Simulation summary

| Crystal | Case | Functional | Remark | Mean NN distance dNN of Zr [Å] | Minimum nearest-neighbor bond length d_min of Zr [Å] | Maximum Zr–ligand bond length [Å] | off-site displacement of the zirconium atom [Å] | Average nearest-neighbor distance of the replaced atom in the undoped crystal [Å] |
|---|---|---|---|---|---|---|---|---|
| InGaZnO4 (R3m) with Zr on 25% of the Ga sites (3.1×10²¹ cm⁻³) | crystal with Ga and Zn in separate layers, periodic array of neutral dopants, at the undoped r2SCAN lattice, site symmetry 3m | r²SCAN | not checked against measurements | 2.010 | 1.977 | 2.070 | 0.03 | 1.932 |
| rhombohedral InGaZnO₄ (R3m) with Zr substituting for 11.1% of the Ga (1.4×10²¹ dopants per cm³) | crystal with Ga and Zn in separate layers, periodic array of neutral dopants, at the undoped r2SCAN lattice, site symmetry m | r²SCAN | not checked against measurements; the cell's shape limits the site symmetry | 2.019 | 1.985 | 2.074 | 0.02 | 1.932 |